DFT results

[r²SCAN+U] CuTi2O2(PO4)2 (P2_1/c): average QTAIM charge of Cu = 1.31 e, average QTAIM charge of Ti = 2.43 e, average QTAIM charge of P = 3.91 e, average QTAIM charge of O = -1.40 e
[DFT (r2SCAN)] Pb2HfO6 (P4_2/mnm): average QTAIM charge of Pb = 2.22 e, average QTAIM charge of Hf = 2.76 e, average QTAIM charge of O = -1.20 e